First-principles data

[rev-vdW-DF2] AlBrI2 on the Al-terminated (110) surface of D0₂₃ ZrAl3 (remark: some starts fell apart, so it may be short-lived): ΔZPE of adsorption = 0 eV, q_Bader(ads) = -1.23 e, work function change upon adsorption at one adsorbate per 1.47 nm² = 0.26 eV, highest harmonic vibrational frequency of the adsorbate = 298 1/cm